Calculations on Mn2IrCoGe2 [P-6m2] (-2% biaxial strain in the (0001) plane) with DFT-PBEsol yield a density of states N(E) averaged over approximately E_F ± 0.2 eV of 0.725 states/eV per atom, a degree of spin polarisation around E_F of -3.88 %, a maximum site-projected spin moment of 2.567 Bohr magnetons, a strain energy per atom of 15.88 meV per atom and an average in-plane normal stress (+ tensile, − compressive) of -10.40 GPa.

Calculations on MnP-type WP [Pnma] (at 12 GPa) with DFT-PBE yield a density of states N(E) averaged over approximately E_F ± 0.2 eV of 0.396 states/eV per atom.

Calculations on trigonal B₂NSb [P3m1, no. 156] with DFT-PBEsol yield a density of states N(E) averaged over approximately E_F ± 0.2 eV of 0.242 states/eV per atom and a mean carrier speed at the Fermi energy of 4.339 10⁵ m/s.

With DFT-PBEsol, we obtain for cubic SrVO3 [Pm-3m] (+2.4% biaxial strain in the (110) plane, other dimensions held) a density of states N(E) averaged over approximately E_F ± 0.2 eV of 0.337 states/eV per atom, a maximum site-projected spin moment of 0.000 Bohr magnetons, a strain energy per atom of 17.23 meV per atom and an average in-plane normal stress (+ tensile, − compressive) of 10.17 GPa.

With DFT-PBE, we obtain for TiMoH [Cm] (-2.4% biaxial strain in the (100) plane, other dimensions held) a density of states N(E) averaged over approximately E_F ± 0.2 eV of 0.721 states/eV per atom, a mean carrier speed at the Fermi energy of 3.527 10⁵ m/s, a strain energy per atom of 18.80 meV per atom and an average in-plane normal stress (+ tensile, − compressive) of -10.44 GPa.

Calculations on tetragonal CrTi₃ZrN₅ [I4mm, no. 107] with RPBE yield a density of states N(E) averaged over approximately E_F ± 0.2 eV of 0.386 states/eV per atom, a degree of spin polarisation around E_F of -7.33 % and a maximum site-projected spin moment of 2.604 Bohr magnetons.

With WC+SOC, we obtain for monoclinic MoHfTi₂C₄ [C2/m, no. 12] (under uniaxial strain of +2.4% in the [010] direction) a density of states N(E) averaged over approximately E_F ± 0.2 eV of 0.336 states/eV per atom.

Calculations on Zr6CN3 [R3] (+2.25% uniaxial strain along [0001], other dimensions held) with DFT-PBE yield a density of states N(E) averaged over approximately E_F ± 0.2 eV of 0.635 states/eV per atom, a strain energy per atom of 7.908 meV per atom and a uniaxial normal stress (compression negative) of 7.465 GPa.

Calculations on TeO2 [P42/mnm] with DFT-PBE (remark: doubtful) yield a density of states N(E) averaged over approximately E_F ± 0.2 eV of 0.044 states/eV per atom.

With DFT (LDA), we obtain for TiPd2Te4Se2 [P3m1] a density of states N(E) averaged over approximately E_F ± 0.2 eV of 0.528 states/eV per atom.

With DFT-PBEsol, we obtain for orthorhombic SnCa [Cmcm, no. 63] a density of states N(E) averaged over approximately E_F ± 0.2 eV of 0.506 states/eV per atom.

With DFT-PBEsol, we obtain for Pd4GeSi [P-6m2] (at 6 GPa) a density of states N(E) averaged over approximately E_F ± 0.2 eV of 0.447 states/eV per atom.